First-principles data

At the r²SCAN+rVV10 level, a C atom (bonded to H and 2 C; one of 3 alike) of intact adsorbed pyridine on bare hexagonal La2O3(0001) surface (areal coverage of 0.83 per square nanometer) shows a d_C-H of 1.08 Å, a d(C–C) of 1.39 Å and a height relative to the topmost heavy atom of the surface before adsorption of 2.5 Å.